{"formula": "B₅N₄P", "sg": "R3m, #160", "case": "under biaxial strain of -4.5% in the (0001) plane", "xc": "PBE", "lattice parameter along the a axis [Å]": 2.561, "c-axis length [Å]": 34.49, "crystallographic density D_x [g/cm3]": 3.588, "mean nearest-neighbour distance [Å]": 1.589, "shortest N nearest-neighbour distance [Å]": 1.538, "maximum first-shell bond length around nitrogen [Å]": 1.586}
{"formula": "TaZrN2", "sg": "P3m1", "case": "at 3 GPa", "xc": "PBE", "lattice parameter along the a axis [Å]": 3.297, "c-axis length [Å]": 5.965, "crystallographic density D_x [g/cm3]": 8.878, "mean nearest-neighbour distance [Å]": 2.034, "shortest Ta nearest-neighbour distance [Å]": 1.976, "maximum first-shell bond length around tantalum [Å]": 2.087}